Calculated properties

crystal & symmetry & case & functional & remark & resistivity ρ at 300 K [μΩ cm] \\
\hline
ThCr2Si2-type SrCo2Si2 & I4/mmm & - & PBEsol & - & 18 \\
Co$_{2}$SrGe$_{2}$ & I4/mmm, No. 139 & - & PBEsol & - & 17 \\
Hf3TaC2N2 & P4/mmm & on the lattice of Hf3ZrC2N2 & PBEsol & - & 26 \\
Ag2CuGeS4 & I-4 & - & r2SCAN & - & 103 \\
Mo$_{5}$NbTi$_{2}$ & C2/m, No. 12 & - & r2SCAN & - & 14 \\
La2Zn3 & P-3m1 & - & PBEsol & - & 82 \\
Cu$_{3}$YP & P4mm, No. 99 & - & r2SCAN & - & 15 \\
PdRh & P3m1, No. 156 & - & r2SCAN & - & 14 \\
Mg$_{3}$CaSr$_{2}$ & P4/mmm, No. 123 & - & r2SCAN & - & 17 \\
AlAgMg & Cmcm, No. 63 & same cell size and shape as MgCuAl & PBEsol & doubtful: a control may not isolate what it is meant to, or may not be quite as described & 11 \\
ordered Zr$_{0.5}$Ti$_{0.5}$Si & P2$_{1}$/m, No. 11 & - & PBEsol & - & 21 \\
SnAgAu$_{2}$ & I$\bar{4}$m2, No. 119 & - & r2SCAN & - & 15 \\
ZnTi$_{2}$Hf & P4/mmm, No. 123 & - & PBEsol & - & 50 \\
In$_{2}$Cu$_{2}$NiPdZr$_{2}$ & P$\bar{4}$m2, No. 115 & - & r2SCAN & - & 30 \\
AgYLaSr & P4mm, No. 99 & - & PBEsol & - & 76 \\
PdCoSi$_{4}$ & R$\bar{3}$m, No. 166 & - & r2SCAN & - & 12 \\
PtRu$_{2}$Ta & I$\bar{4}$m2, No. 119 & - & PBEsol & - & 18 \\
AlZnLa & Imm2, No. 44 & - & PBEsol & - & 54 \\
Ta$_{2}$Nb$_{5}$ & R$\bar{3}$m, No. 166 & - & r2SCAN & - & 24 \\
VW$_{4}$NbC$_{6}$ & P$\bar{6}$m2, No. 187 & - & PBEsol & - & 30 \\
PtSi$_{2}$ & Cmce, No. 64 & same cell size and shape as NiSi$_{2}$ & PBEsol & - & 22 \\
ordered Ti$_{0.25}$Zr$_{0.75}$N & Pmmm, No. 47 & - & PBEsol & - & 17 \\
AlTiC$_{2}$ & P4/mmm, No. 123 & - & r2SCAN & - & 19 \\
NiLaSiN & P4/nmm, No. 129 & - & r2SCAN & - & 21 \\